First-principles data

MgAl2O4 in non-crystalline form, one N2 molecule, at one cell's bottleneck, in a ring of 3 Al, 2 Mg and 5 O atoms, centred 1.63 Å from the nearest atom of the undisturbed glass, closest contact N to O 2.28 Å; transition-state theory on r2SCAN+rVV10 (remark: not checked against measurements; a learned potential made the glass; bonds of the glass change; a lower path may be missing; uncertain by an order of magnitude or more; a real film may be far more permeable); common logarithm of that cell's permeation coefficient in mol/(m s Pa) for a dilute gas at 25 °C: -97.6; common logarithm of that cell's permeation coefficient in mol/(m s Pa) for a dilute gas at 200 °C: -67.3; common logarithm of that cell's permeation coefficient in mol/(m s Pa) for a dilute gas at 400 °C: -52.0